Simulation summary

According to DFT (r2SCAN), MoRuP (space group P-62m) has a lightness in the CIE L*a*b* color space of 81, an a* value of -1, a b* coordinate in CIELAB colour space of 4 and a chroma C* of 4. According to DFT (r2SCAN), Ba3Ag2Au (space group Cmmm) has an elastic stiffness C44 of 11.9 GPa, an elastic stiffness C55 of 12.2 GPa and an elastic stiffness C66 of 13.2 GPa. At the r²SCAN+rVV10 level, InGaTe3 (space group Cc) shows a modulus of elasticity in shear of 15.6 GPa, a Young modulus of 39.4 GPa, a Poisson coefficient of 0.26, a density ρ of 5.62 g/cm3, an incompressibility K of 27.6 GPa and a universal elastic anisotropy index of 1.3. At the DFT (r2SCAN) level, Sc2ZrPt (space group Cmcm) shows a ΔE_f of -0.68 eV/atom. At the DFT (r2SCAN) level, AgCrTiS4 (space group I212121) shows an n-type DOS effective mass of 0.54 m₀, an effective density of states in the conduction band at 300 K of 1e+19 cm^-3, an energy distance to the next-lowest conduction band with the same spin orientation of 0.07 eV, a hole effective mass of 0.43 m₀, a m*_DOS,h of 0.54 m₀ and a valence band effective density of states N_v at 300 K of 9.9e+18 cm^-3. According to DFT (r2SCAN), LuIrSi (space group Pnma) has a plasma energy ħω_p of 2.48 eV, an rms band velocity at the Fermi level of 3.74 ×10⁵ m/s, a product of resistivity and mean free path of 31.5 ×10⁻¹⁶ Ω m², a ħω_p,min of 1.95 eV, a maximum plasma frequency of 2.85 eV and a resistivity scaling figure of merit ρλ for the best axis of 24.6 ×10⁻¹⁶ Ω m². According to DFT (r2SCAN), Zn4As2P (space group Fd-3m) has a minimum Zn–P interatomic distance of 2.32 Å and a minimum Zn–As interatomic distance of 2.55 Å. At the DFT (r2SCAN) level, HfAg (space group P4/nmm) shows an elastic stiffness C11 of 173 GPa, an elastic stiffness C12 of 104 GPa, an elastic stiffness C13 of 107 GPa, an elastic stiffness C33 of 160 GPa, an elastic stiffness C44 of 74.9 GPa and an elastic stiffness C66 of 85.6 GPa.